At the transition-state theory on r2SCAN+rVV10 level, (tert-butylimido)tris(dimethylamido)tantalum adsorbed on a full inhibitor layer of (dimethylamino)trimethylsilane (bound by SiMe3(NMe2) → SiC5H14N* + ½ H2; 2.0 per nm²), less one molecule per cell, on bare tungsten(110) (1.48 nm² cell) (remark: not checked against measurements; with estimated vibrations) shows an Arrhenius activation energy of molecular desorption at 250 °C of 2.28 eV, a log10 of the prefactor of molecular desorption in s⁻¹ at 250 °C of 23.8, a log10 of the rate coefficient for molecular desorption in s⁻¹ at 150 °C of -3.4, a log10 of the rate coefficient for molecular desorption in s⁻¹ at 250 °C of 1.8 and a log10 of the rate coefficient for molecular desorption in s⁻¹ at 350 °C of 5.3.

According to optB88-vdW//rev-vdW-DF2, SiH3OC(CH3)(CHC(CH3)(O)) adsorbed on Ir(111) (remark: the same calculation in rev-vdW-DF2 missed its lab check; a lower, chelated state may have been missed) has an energy of adsorption (negative = exothermic) of -1.56 eV and a formation energy (gas-phase reference states: CH4, H2O, SiH4, H2) of 3.44 eV.